Computed values

optB88-vdW on rev-vdW-DF2 geometries gives an ordered monolayer of the sulfonic acid C18H38O3S (R-SO3H → RSO3* + ½ H2, R = octadecyl) on adsorbate-free Mo(110) surface (remark: this kind of calculation missed its lab check) a most stable coverage by energy per molecule (among 3.58, 4.09 and 4.77) of 4.77 molecules/nm².